DFT results

a-InGaZnO4 model prepared by cooling at 270 K/ps, O atom (bonded to 3 In and 1 Ga; to 2 In and 1 Ga without the defect; 3.25 Å from the defect) at an O vacancy (charge +2; the missing O was bonded to 2 In and 1 Ga; nearest metals In at 2.6 Å, In at 2.6 Å, Zn at 2.8 Å, In at 2.9 Å and Ga at 3.1 Å) by r2SCAN (remark: not checked against measurements; a learned potential made the glass; without the cell's charged background, about 0.2 eV higher per unit of positive charge; with the core hole its sign may differ) → O 1s binding energy shift without final-state effects, relative to the O average in the defect-free film 0.38 eV, defect-induced initial-state shift in the O 1s binding energy of the same atom 0.23 eV
amorphous In-Ga-Zn oxide (In:Ga:Zn = 2:1:1), O atom (neighbours Zn at 1.92 Å (which has 4 O), In at 2.06 Å (6 O), In at 2.13 Å (6 O), In at 2.23 Å (5 O); 3.37 Å from the defect) at an O vacancy holding one H (charge -1; as H on metal; the missing O was bonded to 1 In and 2 Ga; nearest metals Ga at 1.9 Å, In at 2.0 Å, Ga at 2.7 Å, Zn at 3.1 Å and Zn at 3.3 Å) by r2SCAN (remark: not checked against measurements; a learned potential made the glass; it may ionize in a larger cell; metals trap two of the electrons, and in HSE06 such forms are almost never as stable as charge +1; without the cell's charged background, about 0.2 eV higher per unit of positive charge; with the core hole its sign may differ) → O 1s binding energy shift without final-state effects, relative to the O average in the defect-free film 0.05 eV, defect-induced initial-state shift in the O 1s binding energy of the same atom -0.47 eV